DFT results

α-Al2O3 (R-3c), Si on Al's site next to Zn on Al's site, charge -1, spin 1/2, about C1 symmetry, nucleus: O with 1 Si at 1.74 Å and 3 Al at 1.88 to 2.09 Å, 1.74 Å from the atom with the most spin | PBEsol on HSE06 geometries (remark: this charge is never the stable one) | isotropic part of the ¹⁷O hyperfine tensor: -108 MHz | uniaxial hyperfine constant b of the oxygen-17 nucleus (A∥ = a + 2b): -6.90 MHz | atomic spin population (Voronoi partitioning): 0.052 electrons
monoclinic ZrO₂ (P2₁/c, no. 14), point defect Cr_Zr, charge +1, spin 1/2, about C1 symmetry, nucleus: O with 1 Cr at 1.84 Å and 2 Zr at 2.11 to 2.13 Å, 1.84 Å from the atom with the most spin | r²SCAN on HSE06 geometries (remark: in a test radical the isotropic part was over 25% off the all-electron value) | isotropic part of the ¹⁷O hyperfine tensor: 2.55 MHz | uniaxial hyperfine constant b of the oxygen-17 nucleus (A∥ = a + 2b): -5.42 MHz
ordered Hf₀.₅Zr₀.₅O₂ (Pc, no. 7), Sc_Hf–Va_O center, polar orthorhombic phase, Hf and Zr in alternate (001) planes, charge 0, spin 1/2, on the O site with 2 Hf and 1 Zr at a mean 2.11 Å, about C1 symmetry, nucleus: O with 2 Zr at 2.05 to 2.16 Å and 1 Hf at 2.10 Å, 4.84 Å from the atom with the most spin | PBEsol on HSE06 geometries | isotropic part of the ¹⁷O hyperfine tensor: -7.55 MHz | uniaxial hyperfine constant b of the oxygen-17 nucleus (A∥ = a + 2b): -2.65 MHz | nuclear quadrupole coupling constant of ¹⁷O: 1.10 MHz | atomic spin population (Voronoi partitioning): 0.039 electrons
wurtzite ZnO (P63mc), Re on Zn's site, charge +3, spin 1, about C3v symmetry, nucleus: O with 4 Zn at 1.93 to 1.99 Å, 3.99 Å from the atom with the most spin, mean of 6 alike | PBEsol on HSE06 geometries | isotropic part of the ¹⁷O hyperfine tensor: -2.46 MHz | uniaxial hyperfine constant b of the oxygen-17 nucleus (A∥ = a + 2b): -0.40 MHz | nuclear quadrupole coupling constant of ¹⁷O: -0.36 MHz | atomic spin population (Voronoi partitioning): 0.005 electrons
zircon-type ZrSiO₄, point defect Y_Zr, charge 0, spin 1/2, about C1 symmetry, nucleus: O with 1 Si at 1.64 Å and 2 Zr at 2.16 to 2.28 Å, 2.69 Å from the atom with the most spin | DD-PBE0 on HSE06 geometries (remark: the defect's images may have set the spin's place) | isotropic part of the ¹⁷O hyperfine tensor: -4.93 MHz | uniaxial hyperfine constant b of the oxygen-17 nucleus (A∥ = a + 2b): -2.53 MHz | nuclear quadrupole coupling constant of ¹⁷O: 3.26 MHz | atomic spin population (Voronoi partitioning): 0.013 electrons
monoclinic Ga₂O₃, Ca_Ga–Cl_O center, charge +1, spin 1/2, on the O site with 3 Ga at a mean 1.91 Å and the Ga site with 6 O at a mean 2.00 Å, about C1 symmetry, nucleus: O with 2 Ga at 1.91 to 2.07 Å and 1 Ca at 2.36 Å, with the most spin | r²SCAN on HSE06 geometries (remark: in a test radical the isotropic part was over 25% off the all-electron value) | isotropic part of the ¹⁷O hyperfine tensor: -91.2 MHz | uniaxial hyperfine constant b of the oxygen-17 nucleus (A∥ = a + 2b): -111 MHz
monoclinic HfO2 (P21/c), Zr on Hf's site next to interstitial O, charge +1, spin 1/2, about C1 symmetry, nucleus: O with 1 O at 1.37 Å, 2 Hf at 2.17 to 2.34 Å and 1 Zr at 2.29 Å, 1.37 Å from the atom with the most spin | r²SCAN on HSE06 geometries (remark: this charge is never the stable one; in a test radical the isotropic part was over 25% off the all-electron value) | isotropic part of the ¹⁷O hyperfine tensor: -23.6 MHz | uniaxial hyperfine constant b of the oxygen-17 nucleus (A∥ = a + 2b): -28.5 MHz
cubic Y2O3 (Ia-3), N on O's site next to a vacancy of Y, charge -3, spin 1/2, on the Y site with 6 O at a mean 2.28 Å, about C1 symmetry, nucleus: O with 4 Y at 2.23 to 2.43 Å, 2.87 Å from the atom with the most spin | DFT-HSE06 | isotropic part of the ¹⁷O hyperfine tensor: -4.15 MHz | uniaxial hyperfine constant b of the oxygen-17 nucleus (A∥ = a + 2b): -2.77 MHz | nuclear quadrupole coupling constant of ¹⁷O: 0.67 MHz | EFG asymmetry parameter η: 0.42 | atomic spin population (Voronoi partitioning): 0.016 electrons | l = 0 projected spin population in the atom's PAW sphere: 0.001 electrons
cubic MgO (Fm3̄m, no. 225), N_O–Hᵢ center, charge +1, spin 1/2, about Cs symmetry, nucleus: O with 6 Mg at 2.10 to 2.12 Å, 2.96 Å from the atom with the most spin, mean of 2 alike | DD-PBE0 on HSE06 geometries | isotropic part of the ¹⁷O hyperfine tensor: -0.88 MHz | uniaxial hyperfine constant b of the oxygen-17 nucleus (A∥ = a + 2b): -1.93 MHz | nuclear quadrupole coupling constant of ¹⁷O: 0.30 MHz | atomic spin population (Voronoi partitioning): 0.009 electrons
quartz (SiO₂) (P3₂21, no. 154), point defect Os_Si, charge -1, spin 3/2, about C2 symmetry, nucleus: O with 2 Si at 1.61 to 1.63 Å, 3.47 Å from the atom with the most spin, mean of 2 alike | DFT-HSE06 | isotropic part of the ¹⁷O hyperfine tensor: 0.64 MHz | uniaxial hyperfine constant b of the oxygen-17 nucleus (A∥ = a + 2b): -0.21 MHz | nuclear quadrupole coupling constant of ¹⁷O: -5.79 MHz | EFG asymmetry parameter η: 0.16 | atomic spin population (Voronoi partitioning): 0.000 electrons